Zr (Fm3̄m, no. 225)
functional: GGA-PBEsol
electronic DOS in a window of about ±0.4 eV centered on the Fermi energy: 1.417 states/eV per atom
directionally averaged bare plasma frequency: 6.883 eV
bulk resistivity × MFP, directional mean: 5.687 10⁻¹⁶ Ω m²

Hf₂O₈TiZr (P4̄2m, no. 111)
functional: MACE-MPA-0 (machine-learned potential)
ΔHf: -3.51 eV atom⁻¹

CrNb₃S₆ (P6₃22, no. 182), neutral point defect V_Cr, 40-site supercell
functional: GGA-PBEsol
average outward displacement of the defect's nearest neighbors: 0.027 Å
greatest distance moved by any host atom: 0.061 Å

MgHg2Zn3O6 (C2)
functional: GGA-PBEsol
volume: 13.5 Å³ per atom